Calculated properties

At the DFT-LDA level, KMgCuS2 [P2/c] shows a theoretical smallest valence-to-conduction band gap at the same k-point of 2.589 eV.
According to GGA-PBEsol, Sc3Zr intermetallic [P4/mmm, no. 123] has a θD from elastic constants of 321.4 K.
At the rMS-RPBEl level, V6Mn4CoPd intermetallic [I4/mmm, no. 139] (remark: doubtful) shows a magnetic moment per atom of 0.13 Bohr magnetons per atom.
At the r2SCAN+D3(BJ)-ATM level, LiClF4 [I-4, no. 82] shows a low-frequency dielectric constant of 5.7.
According to HSE, Cu4SnSiS6 [Cm] (-3.6% biaxial strain in the (001) plane, other dimensions held) has a mean distance to the closest neighbouring atom of 2.199 Å, a shortest Sn nearest-neighbour distance of 2.328 Å and a longest Sn–X distance (X = first-shell neighbor) of 2.480 Å.
According to CAM-B3LYP, Na2LiPSe4 [I-4, no. 82] has a theoretical band-gap energy of 5.32 eV.
According to rVV10, arsenic dioxide (AsO2) [Im-3m, no. 229] (remark: without LO-TO splitting) has a highest Γ-point phonon frequency of 495 cm⁻¹.
According to PET-MAD-S 1.6 (machine-learned potential), In6BiSb2Te2Se [C2/m, no. 12] has a cell volume per atom of 28.6 Å³/atom.
According to HSE, Cs2H2TeSe [P1, no. 1] has a theoretical band-gap energy of 3.47 eV.
At the HSE level, the calcium gold manganese silicide CaAuMnSi2 [I-4m2, no. 119] shows a vt (polycrystal) of 2.856 km s⁻¹ and a θD from elastic constants of 356.0 K.
According to GGA-PBEsol, the rubidium lithium cadmium oxide RbLiCdO2 [C2/m, no. 12] ((001) biaxial strain, ε = +2%) (remark: without LO-TO splitting) has a highest Γ-point phonon frequency of 480 cm⁻¹.
At the GGA-PBEsol level, Ca2H2BrI [P4mm, no. 99] shows an elastic stiffness c13 of 12.16 GPa, an elastic stiffness c33 of 13.43 GPa, an elastic stiffness c44 of 12.26 GPa, a Hill-averaged Poisson ratio of 0.194, a longitudinal sound velocity vl (polycrystalline) of 3.286 km s⁻¹ and a vt (polycrystal) of 2.024 km s⁻¹.
According to rigid-ion Morse (force field), BaAl2Ge2O8 [P-3, no. 147] has an elastic stiffness c44 of 26.62 GPa, a Hill-averaged Poisson ratio of 0.292, a longitudinal sound velocity vl (polycrystalline) of 5.453 km s⁻¹, a vt (polycrystal) of 2.953 km s⁻¹ and a θD from elastic constants of 394.4 K.
At the SevenNet-0 (machine-learned potential) level, V3PdAu intermetallic [Fmm2, no. 42] shows a frequency of the highest optical mode at Γ in the computed cell of 402.4 cm⁻¹.
At the PBEsol+DMFT level, Hf2ZrTa3Cr6 [Cmmm] shows a theoretical band-gap energy of 0.00 eV.
According to GGA-PBEsol, Al5P2AsSb2 [R3m, no. 160] (remark: without LO-TO splitting) has a highest Γ-point phonon frequency of 433 cm⁻¹.
According to PET-MAD-S 1.6 (machine-learned potential), HfNb2 [Cmmm] (on the lattice of TaNb2) has a min. optical phonon freq. at Γ (imag. as negative) of 58.64 cm⁻¹.
According to r²SCAN, Zn3AsCl3 [Pm, no. 6] has an orientationally averaged electronic relative permittivity εr,∞ of 4.157 and a n∞ (orientational average) of 2.039.
According to PET-OMat-S (machine-learned potential), the lanthanum manganese iron silicide LaMnFeSi2 [I-4m2, no. 119] has a formation enthalpy of -0.58 eV atom⁻¹.
At the GGA-PBEsol level, NbV2Rh3 intermetallic [P4/mmm, no. 123] shows a basal-plane resistivity scaling figure of merit (ρ0λ) of 5.256 10⁻¹⁶ Ω m², a (ρλ)_c of 7.909 10⁻¹⁶ Ω m², a Hill-averaged Poisson ratio of 0.323, a longitudinal sound velocity vl (polycrystalline) of 6.209 km s⁻¹, a vt (polycrystal) of 3.174 km s⁻¹ and a θD from elastic constants of 440.4 K.
At the r²SCAN level, GeSbAs2 [Cm] shows a formation enthalpy of 0.06 eV atom⁻¹.
At the GGA-PBEsol level, La2Ir2Ni intermetallic [Immm, no. 71] shows a bulk resistivity at room temperature of 37.6 μΩ cm.
At the HSE level, Ti2CoAl2 intermetallic [P-1, no. 2] shows a cell volume per atom of 14.4 Å³/atom.
At the SevenNet-0 (machine-learned potential) level, YV2Ga2 intermetallic [I4/mmm, no. 139] shows a min. optical phonon freq. at Γ (imag. as negative) of 87.31 cm⁻¹.
At the r2SCAN+D3(BJ) level, SiGeCl4 [Pmn21] (+3% biaxial strain in the (100) plane, other dimensions held) shows a theoretical band-gap energy of 2.20 eV.
At the GGA-PBEsol level, SrCaAl2Si2O8F2 [C2] (-2.25% biaxial strain in the (010) plane) (remark: without LO-TO splitting) shows a highest Γ-point phonon frequency of 958 cm⁻¹.
At the PET-OMAD-S+D3(BJ) (machine-learned potential) level, CaMgAsCl [R-3m, no. 166] shows a cell volume per atom of 22.7 Å³/atom.
At the r²SCAN level, GaBP2 [P-4m2, no. 115] (uniaxial ε_[001] = +1%, ε⊥ = 0) shows a strain energy per atom of 1.134 meV atom⁻¹ and a tension-positive uniaxial stress of 2.378 GPa.
According to MACE-MPA-0 (machine-learned potential), the magnesium lead sulfide Mg2Pb3S5 [R-3m, no. 166] (-2% [1-100] uniaxial strain) (remark: without LO-TO splitting) has a highest Γ-point phonon frequency of 332 cm⁻¹.
At the r²SCAN level, PbB2GeO6 [R-3, no. 148] shows a min. optical phonon freq. at Γ (imag. as negative) of 88.38 cm⁻¹, an orientationally averaged electronic relative permittivity εr,∞ of 3.765, a n∞ (orientational average) of 1.940 and a signed birefringence (nε − nω) of -0.068.
According to PET-OMAD-S (machine-learned potential), CMo2 [P-3m1, no. 164] ((10-10) biaxial strain, ε = +0.75%) has a cell volume per atom of 12.4 Å³/atom.
According to HSE, RuCoNiAl3 intermetallic [P4mm, no. 99] ((110) biaxial strain, ε = +1%) has a density of electronic states g(E) within roughly 0.2 eV on either side of the Fermi level of 0.200 states/eV per atom, a strain energy per atom of 3.121 meV atom⁻¹ and an average in-plane stress (tensile positive) of 4.027 GPa.